Simulation summary

Within GFN1-xTB (tight binding), Ge5C3 in P-43m, cubic (+1% uniaxial strain along [001]) is found to have an energy relative to the unstrained cell of 0.669 meV/atom and a uniaxial stress, positive in tension of 1.424 GPa.

Ge3Si3N8 in Pm, monoclinic (+2% uniaxial strain along [001], other dimensions held) was studied in MACE-MPA-0 (machine-learned potential), where its energy relative to the unstrained cell equals 4.686 meV/atom and its uniaxial stress, positive in tension equals 6.373 GPa.

Within SevenNet-0 (machine-learned potential), CaMn4O8 in R-3m, rhombohedral (+0.5% biaxial strain in the (0001) plane) is found to have an energy relative to the unstrained cell of 0.488 meV/atom and a mean in-plane stress, positive in tension of 1.146 GPa.

Within DFT-LDA, SnGe3 in P3m1, trigonal (+4.5% shear strain between [1-100] and [11-20]) is found to have an energy relative to the unstrained cell of 6.184 meV/atom and a shear stress of 1.759 GPa.